First-principles data

NiCr2SnO6 (space group R3), (11-20) in-plane biaxial strain of -0.75% by rigid-ion Morse (force field) => V/N 10 Å³ per atom
C7H13ClN2O5 (space group P21/c), +1.2% shear strain between [001] and [010] by rVV10 => E(ε) − E(0) 0.038 meV atom⁻¹, shear stress component 0.060 GPa
ordered TaSb0.5As0.25P0.25 (space group P-3m1) by OFR2 => density of states within about 0.2 eV of the Fermi energy 0.529 states/eV per atom
Au2ZnO4 (space group Fd-3m) by HSE12s (remark: doubtful: a missing or small moment may come from starting with too little spin, or none) => calculated Eg 0.0 eV
Zn3SeTe2 (space group C222) by DFT-r2SCAN => V/N 24 Å³ per atom
Cd2PbS3 (space group P-3m1) by MACE-MPA-0 (machine-learned potential) => softest optical mode frequency at q = 0 (negative if unstable) 35.19 cm-1
MnFePt4Ga2 (space group P4/mmm) by DFT-PBEsol => density of states within about 0.2 eV of the Fermi energy 0.645 states/eV per atom, spin polarisation of the electronic states near the Fermi level -66.17 %, largest local spin magnetic moment μ_spin 3.596 μ_B, magnetocrystalline anisotropy energy E_MCA (positive favors an easy axis) -0.896 meV atom⁻¹, MAE density (easy axis if positive) -10.19 MJ/m³, element-resolved orbital moment for the most magnetic element 0.051 μ_B
PtInSi (space group P4/nmm) by DFT-PBEsol => calculated Eg 0.0 eV